* PbAs₂O₆ [P3̄1m], titanium-for-arsenic substitution, substituted fraction x = 1/6: RPBE theoretical widest band gap in the vicinity of the Fermi level 2.089 eV, theoretical E_LUMO − E_HOMO 0.000 eV
* ordered ScIn₀.₅Ga₀.₅O₃ [R3], neutral oxygen-site vacancy (site 1 of 2), 40 atoms per supercell: HSE06 hybrid DFT theoretical widest band gap in the vicinity of the Fermi level 3.204 eV, theoretical E_LUMO − E_HOMO 3.204 eV
* Al₂ScLaO₆ [Imm2], neutral scandium-on-lanthanum antisite defect, 40 atoms per supercell: DFT-LDA theoretical widest band gap in the vicinity of the Fermi level 3.499 eV, theoretical E_LUMO − E_HOMO 3.499 eV
* Sn₂TiS₄Se₂ [P3m1], aluminum-for-tin substitution (next to 3 S and 3 Se), Al doping level: 12.5%: r2SCAN+D3(BJ) theoretical widest band gap in the vicinity of the Fermi level 0.229 eV, theoretical E_LUMO − E_HOMO 0.000 eV
* 2H-SiC [P63mc], neutral C-on-Si antisite, 36-atom cell: HSE06@PBE theoretical widest band gap in the vicinity of the Fermi level 3.182 eV, theoretical E_LUMO − E_HOMO 3.182 eV; vs lab value: undoped SiC (2H, P63mc): band gap 3.2 eV
* B1 BaTe: HSE06@PBE theoretical widest band gap in the vicinity of the Fermi level 2.256 eV, theoretical E_LUMO − E_HOMO 2.256 eV
* In2Ga3AlN6 [P3m1], P substituting for N (site 6 of 6), 1 in 24: DFT-LDA theoretical widest band gap in the vicinity of the Fermi level 0.443 eV, theoretical E_LUMO − E_HOMO 0.443 eV
* ordered Ga₀.₂₅Al₀.₇₅P₀.₇₅As₀.₂₅ [Cm], at a (001) biaxial strain of -1%, indices referred to the ordered structure's axes: PW91 theoretical widest band gap in the vicinity of the Fermi level 1.363 eV, theoretical E_LUMO − E_HOMO 1.363 eV
* ordered CuIn₀.₅Al₀.₅O₂ [C2/m], neutral hydrogen interstitial, -0.5% biaxial strain in the (001) plane of the ordered structure, 32-atom supercell: HSE06 hybrid DFT (remark: doubtful) theoretical widest band gap in the vicinity of the Fermi level 1.428 eV
* GeTi₂VO₈ [Cmm2], neutral germanium-on-titanium antisite defect (site 2 of 2), 24 atoms per supercell: mBJ (remark: doubtful) theoretical widest band gap in the vicinity of the Fermi level 2.062 eV
* zinc-blende BeSe [F-43m], neutral Se vacancy, 54-atom cell: rVV10 theoretical widest band gap in the vicinity of the Fermi level 2.091 eV, theoretical E_LUMO − E_HOMO 2.091 eV; vs lab value: undoped BeSe (F-43m): band gap 4.2 eV
* zinc-blende AlN, germanium-for-aluminum substitution, substituted fraction x = 1/27: DFT (PBE) theoretical widest band gap in the vicinity of the Fermi level 3.232 eV, theoretical E_LUMO − E_HOMO 0.000 eV; vs lab value: undoped AlN (zincblende, F-43m): band gap 5.4 eV (indirect)